ReGe11N12O6 in No. 1 / DFT-PBEsol / calculated largest eigenvalue gap in the neighborhood of the Fermi level: 2.067 eV / calculated energy gap between occupied and unoccupied states: 0.231 eV
(001) RbHgBr3 surface in No. 12, 15.3 Å film / DFT-r2SCAN / conduction band minimum below the vacuum level: 3.86 eV